Calculations on the (001) face of monoclinic Mo2V6Nb (space group C2/m, #12) (8.7-Å-thick slab) with GAM yield an E_vac − EF of 3.57 eV.
With GGA-PBEsol, we obtain for the (10-10) surface of La3Pd6Zn2Al (space group P-3m1) (14.7 Å film) an E_vac − EF of 4.01 eV.
With GGA-PBEsol, we obtain for the (101) surface of Zr4ZnSb (space group P4/mcc) (4.3 Å film) an E_vac − EF of 3.89 eV.
With vdW-DF3-opt2, we obtain for a nanosheet of orthorhombic GeSeTe (space group Pmm2, #25) (5-layer) (remark: doubtful) an E_vac − EF of 4.78 eV.
Calculations on the (11-20) face of hexagonal VInSe2 (space group P-6m2, #187) (8.2-Å-thick slab) with r²SCAN yield an E_vac − EF of 4.70 eV.
With GGA-PBEsol, we obtain for a (010) film of Y3Si (about 14 Å thick, with Sc for the outermost Y) an E_vac − EF of 3.06 eV.
Calculations on the (0001) face of trigonal AlTaSi (space group P3_212, #153) (11.2-Å-thick slab) with GGA-PBEsol yield an E_vac − EF of 4.05 eV.
With HSE, we obtain for the (10-11) face of rhombohedral Y2La3 (space group R-3m, #166) (9.3-Å-thick slab) an E_vac − EF of 3.09 eV.
Calculations on the (110) face of cubic ZnCoIrZr (space group F-43m, #216) (6.5-Å-thick slab) with r²SCAN yield an E_vac − EF of 4.32 eV.
Calculations on the (001) face of monoclinic Ca3Sr2Ba4 (space group C2/m, #12) (9.9-Å-thick slab) with GGA-PBEsol yield an E_vac − EF of 2.47 eV.
Calculations on a nanosheet of monoclinic TaHfSe2Te2 (space group Cm, #8) (2-layer) with GAM (remark: doubtful) yield an E_vac − EF of 4.22 eV.
Calculations on the (11-20) face of rhombohedral HgMnTe2 (space group R-3m, #166) (7.6-Å-thick slab) with r²SCAN yield an E_vac − EF of 4.59 eV.
Calculations on a thin (110)-oriented layer of Al2NiIr2Ru3 (with a thickness of about 8 Å, orientation given in the ordered crystal's own axes) with TASK yield an E_vac − EF of 4.77 eV.
With GGA-PBEsol, we obtain for the (10-10) face of hexagonal SnCdYb (space group P-62m, #189) (12.9-Å-thick slab) an E_vac − EF of 3.45 eV.
With r²SCAN, we obtain for a (110) film of Ti2MoMn3 (about 8 Å thick) (remark: doubtful) an E_vac − EF of 4.57 eV.
With rev-vdW-DF2, we obtain for the (10-10) surface of Sc4IrCu2Zn (space group R-3m) (6.6 Å film) an E_vac − EF of 3.54 eV.